Calculated properties

[r2SCAN molecular dynamics] bare TiN(100), one impact of a neutral 50 eV Ar atom, incident at 55° from the normal, on a line that passes 1.00 Å from N at the top and 0.68 Å from Ti 0.2 Å below the top, slab at 0 K, depths below the host's highest atom, negative above it (remark: one trajectory, not a mean): nearest-neighbor distance d_NN of the projectile at 26 fs = 2.01 Å, nearest-neighbor distance d_NN of the projectile at 30.5 fs = 1.65 Å, nearest-neighbor distance d_NN of the projectile at 44.7 fs = 1.64 Å, nearest-neighbor distance d_NN of the projectile at 59.2 fs = 2.44 Å, nearest-neighbor distance d_NN of the projectile at 76.9 fs = 3.06 Å, nearest-neighbor distance d_NN of the projectile at 94.6 fs = 4.12 Å
[r2SCAN molecular dynamics] bare Al(100) surface, one impact of a neutral 25 eV Ar atom, 0° off normal, aimed 0.1 Å from the uppermost Al, initial line of flight 0.10 Å from top Al and 1.90 Å from Al at depth 2.1 Å, T_sub = 0 K, depth w.r.t. the uppermost host atom (+ below, − above) (remark: one trajectory, not a mean): nearest-neighbor distance d_NN of the projectile at 1.2 fs = 3.87 Å, nearest-neighbor distance d_NN of the projectile at 7.1 fs = 3.22 Å, nearest-neighbor distance d_NN of the projectile at 13 fs = 2.58 Å, nearest-neighbor distance d_NN of the projectile at 19.1 fs = 1.95 Å, nearest-neighbor distance d_NN of the projectile at 26 fs = 1.51 Å, nearest-neighbor distance d_NN of the projectile at 27.5 fs = 1.53 Å
[r2SCAN molecular dynamics] amorphous Al2O3 (bare surface), one impact of a neutral 15 eV Ar atom, incidence 0° from the normal, target 0.1 Å from the outermost atom, O, straight path 0.10 Å from O at the top and 1.49 Å from Al located 0.5 Å below the top, T_slab = 0 K, depth counted down from the host's highest atom, negative above (remark: one trajectory, not a mean; a learned potential made the glass): nearest-neighbor distance d_NN of the projectile at 1.3 fs = 3.34 Å, nearest-neighbor distance d_NN of the projectile at 8.9 fs = 2.69 Å, nearest-neighbor distance d_NN of the projectile at 16.7 fs = 2.08 Å, nearest-neighbor distance d_NN of the projectile at 23.8 fs = 1.78 Å, nearest-neighbor distance d_NN of the projectile at 27.8 fs = 1.84 Å, nearest-neighbor distance d_NN of the projectile at 56.1 fs = 2.27 Å
[r2SCAN molecular dynamics] fluorinated monoclinic HfO2(-111) with 18.3 × 10¹⁴ F atoms/cm², one impact of a neutral 50 eV Ar atom, normal incidence, aimed 0.1 Å from the highest atom (F), path passing 0.08 Å from F 1.8 Å above the top and 0.69 Å from Hf at the top, slab at 0 K, depth below the host's highest atom (negative above) (remark: one trajectory, not a mean): nearest-neighbor distance d_NN of the projectile at 0.8 fs = 3.22 Å, nearest-neighbor distance d_NN of the projectile at 5 fs = 2.57 Å, nearest-neighbor distance d_NN of the projectile at 9.2 fs = 1.93 Å, nearest-neighbor distance d_NN of the projectile at 13.7 fs = 1.40 Å, nearest-neighbor distance d_NN of the projectile at 17.1 fs = 1.30 Å, nearest-neighbor distance d_NN of the projectile at 22.4 fs = 1.54 Å